| Compound | Space group | Case | Functional | Remark | E_vac − E_VBM [eV] |
|---|---|---|---|---|---|
| BiSbSeTe2 | P2/m, monoclinic | nanosheet, 2-layer stack | optB88-vdW | - | 5.20 |
| Al2CO (aluminum monoxycarbide) | R3m, rhombohedral | (11-20) surface plane, film thickness 9.7 Å | PBEsol | - | 4.92 |
| CuPt-ordered Al0.5Ga0.5As(11-20) | - | film thickness 4.0 Å | HSE06@PBE | - | 5.82 |
| B2NP(11-20) | R3m, rhombohedral | film thickness 5.8 Å | PBE | - | 5.34 |
| monoclinic AlNbO4 | C2/m | (001) surface, 12.3 Å film | HSE06@PBE | - | 8.13 |
| zinc-blende silicon carbide(110) | - | film thickness: 20.0 Å, termination: H | PBE | - | 5.07 |
| beta-zirconium nitride chloride | - | nanosheet, 2-layer stack | HSE06 | - | 7.24 |
| LuInO3(10-11) | R-3, rhombohedral | film thickness 9.2 Å | r²SCAN | - | 5.27 |
| ZnSiN2 (zinc silicon nitride) | P3m1, trigonal | (11-20) surface plane, film thickness 4.6 Å | HSEsol | - | 6.36 |
| ordered In0.5Ga0.5S | P-3m1, trigonal | nanosheet, 3-layer stack | HSE06@PBE | doubtful | 6.57 |
| BN (boron nitride) | P-6m2, hexagonal | nanosheet, 2-layer stack | HSE06@PBE | doubtful | 6.68 |
| In2Sb6Se6TeS5 | - | nanosheet | HSEsol | doubtful | 5.72 |
| ordered Hf0.5Ti0.5O2(100) | I-4m2, tetragonal | film thickness 5.8 Å | HSE06 | - | 7.69 |
| AlTaO4 (aluminum tantalate) | C2/m, monoclinic | (001) surface plane, film thickness 6.1 Å | r2SCAN+D3(BJ)-ATM | - | 7.14 |
| ordered Sn0.2Ge0.8(100) | C2/m, monoclinic | film thickness: 12.1 Å, termination: H | PBE | - | 4.45 |
| InGa2PAs2 | P3m1 | (11-20) surface, 8.1 Å film | HSE06 | - | 5.49 |